Computed values

According to DFT (r2SCAN), Be at the coincidence interface of Mo(001) with TiN(001) (one solute atom per 0.79 nm², matched at 8:9 surface cells, rotated by 45°, TiN strained by -0.7% and -0.7%) (remark: not checked against measurements; an idealized interface, with no sites tried inside the TiN) has a free-surface segregation energy of a substitutional solute in bulk molybdenum, segregated to the TiN fracture surface (negative if bound) of 1.16 eV.